Computed values

Crystal & Symmetry & Theory & DD-r2SCANH minimum direct gap minus fundamental gap [eV] \\
\hline
Ba(IO$_3$)$_2$ & C2 & DD-r2SCANH with spin-orbit coupling & 0.19 \\
Cd$_2$(BF$_4$)As & I$\bar{4}$2d & DD-r2SCANH with spin-orbit coupling & 0.16 \\
As$_4$S$_3$ & R3 & DD-r2SCANH with spin-orbit coupling & 0.29 \\
TiSnO$_3$ & R3m & DD-r2SCANH with spin-orbit coupling & 0.19 \\